Computed values

According to RPBE//r2SCAN+rVV10, H-passivated Ge(110) (one H per top Ge atom) in which 0.7 H/nm² have been swapped for Cl (1.36 nm² surface cell) (remark: r2SCAN+rVV10 missed its lab check on level shifts) has a shift of the vacuum level from the unmodified surface, relative to the potential deep in the slab of 0.23 eV.
At the HSE06 on r2SCAN geometries level, an O atom (bonded to 1 In and 2 Ga; 3.37 Å from the defect) at interstitial H (charge +1; as a hydroxyl; nearest metals Ga at 2.4 Å, Ga at 2.5 Å, Ga at 2.6 Å, In at 2.8 Å and Ga at 2.8 Å) in amorphous In-Ga oxide (In:Ga = 1:5) (remark: such values missed their lab check; a learned potential made the glass) shows an electric quadrupole coupling constant C_Q of the O-17 nucleus of -5.00 MHz.
At the r2SCAN+rVV10 level, a Cl atom (in Cl4MoO; bonded to Mo, and to Ta of the surface; one of 3 alike) of reacted MoOCl4 (split into Cl4Mo (on N and Ta) and O (on Ta)) on distorted cubic TaN(100) without adsorbates (adsorbed at a surface density of 0.65 × 10¹⁴ per cm²) (remark: the thin slab distorts; the surface is metastable, as it has a lower form; other products may be lower) shows a Cl-Mo bond distance of 2.47 Å, a Cl–Ta bond length to the surface of 2.40 Å and a height along the surface normal, measured from the adsorbate-free slab's topmost heavy atom of 1.9 Å.
According to transition-state theory on PBEsol with r2SCAN+rVV10's prefactor, a Pt adatom on W(100) (remark: the same calculation in r2SCAN+rVV10 missed its lab check on barriers) has a site-to-site jump frequency per path along the easiest direction at 25 °C of 8.4e-06 s⁻¹, a site-to-site jump frequency per path along the easiest direction at 100 °C of 0.025 s⁻¹, a site-to-site jump frequency per path along the easiest direction at 250 °C of 220 s⁻¹ and a site-to-site jump frequency per path along the easiest direction at 400 °C of 35000 s⁻¹.
According to r2SCAN on a learned potential's geometries, an extra He atom in amorphous Ti35Si22N43 (mean over cells) (remark: a learned potential made the glass; too high, as those sites weren't relaxed in DFT) has a median of the other sites' energies referenced to the most stable site of 2.05 eV.
At the DD-RSH-CAM level, Pb-site Sc (Sc_Pb) in galena (lead sulfide) (remark: a further charge may be stable; this method missed its lab check) shows a highest stable defect charge state of 1 e and a lowest stable defect charge state of 0.00 e.
At the HISS + one-dimensional multiphonon theory with HSE06 coupling level, Ti-site Co (Co_Ti) in tetragonal strontium titanate in No. 140 (μ_tot(q = 0) = 3 μB, μ_tot(q = -1) = 4 μB, q = 0 in a metastable atomic configuration) (remark: depends on the cell's size; may include a distortion of the host itself; such values missed their lab check badly, and real capture can be far faster) shows a σ_n (direct multiphonon, 300 K, q = 0) of 2.6e-23 cm².
According to HSE06 at r2SCAN's lattice, a defect pair of O-site S and Ga-site Zn (S_O–Zn_Ga) in monoclinic gallium oxide (charge +3, at a 6-fold site of Ga and a 4-fold site of O, C1 but nearly Cs symmetry, local vibrational mode: the highest of 2) (remark: its lab check passed, but had no case like this) has a harmonic frequency of 952 cm⁻¹.
According to r2SCAN, interstitial Pd in BN in F-43m (remark: may be far off, from a poor partition) has a QTAIM charge of the Pd atom with the defect in the +3 charge state of 0.02 e, a QTAIM charge of the Pd atom with the defect in the +2 charge state of -0.12 e, a QTAIM charge of the Pd atom with the defect in the 0 charge state of -0.03 e and a QTAIM charge of the Pd atom with the defect in the -2 charge state of -0.04 e.
At the r2SCAN+rVV10 level, substitutional W at a Si site of the coincidence interface joining Si-terminated CoSi₂(111) to two graphene layers (ground-state site, one solute per 1.10 nm², 3:7 surface-cell ratio, relative rotation 10.9°, graphene under 0.1% and 0.1% strain) (remark: an idealized interface, with no sites tried inside the graphene) shows a minimum W-Co distance from the solute of 2.31 Å, a minimum W-Si distance from the solute of 2.59 Å, a Q_Bader(W solute) of 0.84 e and a site volume of the W solute from Voronoi tessellation of 13.8 Å^3.
At the HSE06 ΔSCF level, a Si atom (bonded to 1 H at 1.58 Å, 1 O at 1.66 Å, 1 F at 1.70 Å and 2 Si at 2.34 to 2.39 Å; bonded to the added F; 0.9 Å into the Si from the interface) at a regular Si-Si bond with added F (charge -1; 1.0 Å into the Si from the interface) in a stack of Si₄O₅N₂ on (001)-oriented Si (remark: atoms' shifts narrowly missed their lab check; one small model of the interface; atoms move off their sites; a bond of the stack has broken; the frozen core made Si's shifts 12% too large in test molecules) shows a Si 2p CLS vs. the average BE inside defect-free Si of 0.56 eV.
At the ωB97M-V/SMD//B3LYP-D4 level, the second transition state in the aqueous cleavage of the Si-P bond of SiF3-PH2 (a cluster model of phosphorus-doped silicon) by F⁻ (3 further explicit waters, etchant at 1 mol/L, associative path; at this point: Si-O forms) shows a Si-P Wiberg bond order (bond to the leaving group) of 0.84, an IAO-derived charge of the silicon center of 1.78 e, a leaving-phosphorus IAO charge of -0.25 e and a Wiberg index for the partially formed Si-O bond of 0.09.
At the HSE06-D3(BJ)//r2SCAN+rVV10 level, the reaction O-H* + ZnEt2 → O-ZnEt* + C2H6 (first ligand exchange) on hydroxylated m-ZrO₂(001) with 7.5 bridging OH per nm² (1.07 nm² supercell) (remark: r2SCAN+rVV10 missed its lab check on barriers) shows a transition-state energy above the adsorbed reactants of 0.58 eV, an E_TS relative to the separated reactants of -0.63 eV, an E(TS) − E(adsorbed products) of 1.67 eV and an overall ΔE‡ including the desorption step (greatest rise from any state to any that follows it) of 0.58 eV.
According to r2SCAN+rVV10, the reaction P-O + HCl → P-Cl + H-O of one molecule with one P-O bond in borophosphosilicate glass (BPSG) with 3 B and 2 P atoms per 14 Si atoms (Si₂₈B₆P₄O₇₅ cell) (activated complex at one representative 1.56 Å bond, target P linked to 4 O, leaving-group O linked to 1 P and 1 Si at 138° to that bond) (remark: the glass is a bond-switching model) has a q_Bader(attacked P) of 3.42 e, a net Bader charge on the departing O of -1.45 e, a Bader charge on the Cl atom of the molecule of -0.54 e and a net Bader charge on the transferring H of 0.65 e.
According to G0W0@ωB97X-D3(BJ)//ωB97X-D3(BJ), gaseous 4-NCC6H4NH2 (name: 4-aminobenzonitrile) has a binding energy of occupied level 7, counted from the highest, with levels of like energy grouped of 14.0 eV, a binding energy of occupied level 8, counted from the highest, with levels of like energy grouped of 14.0 eV, a binding energy of occupied level 9, counted from the highest, with levels of like energy grouped of 15.1 eV, a binding energy of occupied level 10, counted from the highest, with levels of like energy grouped of 15.5 eV, a binding energy of occupied level 11, counted from the highest, with levels of like energy grouped of 15.6 eV and a binding energy of occupied level 12, counted from the highest, with levels of like energy grouped of 17.6 eV.
At the ωB97M-V//ωB97X-D3(BJ) level, the gas-phase dissociation Mo(CO)5(py)⁺ → Mo(CO)4(py)⁺ + CO (py: pyridine) (remark: not checked against measurements; far from the other functionals) shows a fragmentation energy at 0 K of 1.36 eV.
At the r2SCAN level, the (010) facet of orthorhombic IrSi (iridium monosilicide) in No. 62 (MnP-type structure, axes b < a < c, 16.3 Å slab, relaxed in the 1×1 cell, cut between atomic planes 1.63 Å apart, with Ir and Si outermost on both sides, for the Si atom 1.53 Å below the outermost atom) (remark: r2SCAN probably overstates the clean faces' magnetism) shows an atomic displacement along the outward surface normal from the bulk-truncated position of 0.00 Å, a lateral atomic relaxation from the bulk-truncated position of 0.01 Å, a net Bader charge of 1.58 e and a minimum Si-Ir distance of 2.321 Å.
At the PBEsol on HSE06 geometries level, Al on Zr's site next to N on O's site in HfZrO4 in Pc (polar orthorhombic phase, Hf and Zr in alternate (001) planes, charge +3, spin 1/2, on the O site with 1 Hf and 2 Zr at a mean 2.11 Å, about C1 symmetry, nucleus: O with 1 Al at 1.90 Å, 1 Zr at 2.16 Å and 2 Hf at 2.22 to 2.27 Å, 2.59 Å from the atom with the most spin) shows an isotropic ¹⁷O hyperfine constant A_iso of -0.13 MHz, a uniaxial hyperfine constant b of the oxygen-17 nucleus (A∥ = a + 2b) of -2.23 MHz, a ¹⁷O nuclear quadrupole coupling e²Qq/h of -1.94 MHz and a ∫(ρ↑ − ρ↓) dV over the atom's Voronoi cell of 0.013 electrons.
At the PBEsol + Landauer transport level, Ta_Cu substitutional defect at the θ-CuAl₂ (211) twin interface (1.36 solutes per nm² of boundary) (remark: the same calculation in r2SCAN missed its lab check on pure metals' clean boundaries; may include another fault beside the boundary; a lower, rearranged form isn't counted; may not be converged) shows a Δγ_GB (specific resistance change from the clean GB) of 0.17 fΩ m², a resistance–area product (RA) of 1.04 fΩ m², a mean electron reflectivity of 50.6 % and a conductance per area from the Landauer formula of 0.4877 ×10¹⁵ S/m².
At the harmonic transition-state theory on r2SCAN+rVV10//rev-vdW-DF2 level, the reaction BH2OC(CF3)(CHC(CF3)(O))* → BHOC(CF3)(CHC(CF3)(O))* + H* on Ir(211) (remark: the same calculation in rev-vdW-DF2 missed its lab check on barriers; a bond is so stretched that an adsorbate may be little more than its pieces; a lower, chelated state may have been missed; the barrier may be far too high, as the path may not begin at the reactant's lowest pose) shows a log10 k_fwd (s⁻¹) at 200 °C of 11.4, a log10 k_fwd (s⁻¹) at 300 °C of 11.6 and a log10 k_fwd (s⁻¹) at 400 °C of 11.7.
According to PBEsol, the band of the symmetric Mo-N stretch of NH bonded to three Mo (one mode per cell) at the reacting site after the step NH2* → NH* + H* (earlier: NH2 is adsorbed alone) on bare molybdenum (110) substrate (cell area 1.1 nm²) (remark: such values missed their lab check in r2SCAN+rVV10; the product may have lower forms) has a harmonic vibrational frequency of 566 cm⁻¹.
According to rev-vdW-DF2//r2SCAN+rVV10, BCl₃/GaN(101̄0)-(NH₂,H) with one NH₂ on every top Ga and one H on every top N (1.01 intact molecules per nm²) (remark: not checked against measurements) has an adsorbate binding energy E_b (more negative = stronger binding) of -1.76 eV.
According to harmonic transition-state theory on rev-vdW-DF2, the reaction Ti(CH3)2Cp2* + H* → Ti(CH3)Cp2* + CH4* on Si/Ti-terminated Ti5Si3(0001) (remark: this method missed its lab check on barriers; the program warned about an electronic state) has a log10 of the forward reaction rate per site in s⁻¹ at unit coverages and 200 °C of -11.2, a log10 of the forward reaction rate per site in s⁻¹ at unit coverages and 300 °C of -6.7 and a log10 of the forward reaction rate per site in s⁻¹ at unit coverages and 400 °C of -3.6.
At the ωB97M-V/SMD//B3LYP-D4 with no outer waters level, the aqueous conversion of [MoO(C2H4NO2)(OH)2(H2O)] (distorted octahedral, doublet, ligand bound by 1 amine N and 1 carboxyl O) to [MoO(C2H4NO2)(OH)2] (square pyramidal, doublet, ligand bound by 1 amine N and 1 carboxyl O) (balanced by liquid water; ligand, in any protonation state: glycinate) (remark: not checked against measurements) shows a standard Gibbs free energy change at 25 °C of -13.3 kJ/mol.